r2SCAN+rVV10 run on freestanding (001)-oriented antipolar Pbca Hf₀.₅Zr₀.₅O₂ thin film with a thickness of 6 cation layers, indexing basis (a, b, c) = (10.0, 5.2, 5.1) Å, interleaved Hf and Zr planes, ε_∥ = +3% (biaxial), both faces bare (remark: not checked against measurements; it may have no barrier to the lower form; only metastable) finished: effective co-ordination number of cation layer 1, counting inwards from the face whose vacuum level is higher = 4.9, effective co-ordination number of cation layer 2, counting inwards from the face whose vacuum level is higher = 6.3, effective co-ordination number of cation layer 3, counting inwards from the face whose vacuum level is higher = 6.4, effective co-ordination number of cation layer 4, counting inwards from the face whose vacuum level is higher = 6.4, effective co-ordination number of cation layer 5, counting inwards from the face whose vacuum level is higher = 6.3, effective co-ordination number of cation layer 6, counting inwards from the face whose vacuum level is higher = 4.9